| crystal | symmetry | system | experiment | method | E_vac − E_F [eV] |
|---|---|---|---|---|---|
| β-tungsten | - | (111) face, 6.9 Å thin film | W (phase not stated): work function 4.6 eV (single crystal, (111) face, surface structurally changed by prolonged high-temperature outgassing; relative to W foil taken as 4.55 eV) | PBE | 4.40 |
| molybdenum diphosphide (MoP2) | Cmc21 | (010) face, 22.3 Å thin film | - | LDA | 4.99 |
| β-cobalt aluminide | - | (110) face, 8.1 Å thin film | - | PBE | 4.85 |
| VTiO4 | I-4m2 | (100) face, 7.5 Å thin film | - | PBE | 4.65 |